clean tungsten (110) versus OH-terminated amorphous SiO2 (4.1 OH/nm²), initial uptake of WCl5 after the inhibitor bis(dimethylamino)dimethylsilane (100 Pa; a full layer wherever it stays), precursor at 10 Pa by transition-state theory on rev-vdW-DF2//r2SCAN+rVV10 (no better than guessing on published processes) (remark: this method missed its lab check on sticking probabilities; first steps on ideal surfaces, not a film's selectivity; one patch of a glass that a learned potential made; the slab has a lower form; this approach missed its lab check on selectivity; uptake on W(110) is rough) => log10 of the relative uptake rate on W(110) versus SiO2 at 250 °C 7.2